formula	case	theory	Br–H separation for the bond that undergoes scission in the reaction [Å]	Mayer bond order of the Br–H bond broken in the reaction	separation of the ruthenium and bromine atoms between which the reaction forms a bond [Å]	Mayer bond order (MBO) of the Ru–Br bond created during the reaction	separation of the ruthenium and hydrogen atoms between which the reaction forms a bond [Å]	Mayer bond order (MBO) of the Ru–H bond created during the reaction
reactant complex for gas-phase oxidative addition of HBr to Ru(C6H6) to give RuH(C6H6)Br	spin triplet	ωB97X-D3(BJ)	1.43	0.94	2.55	0.43	3.29	0.00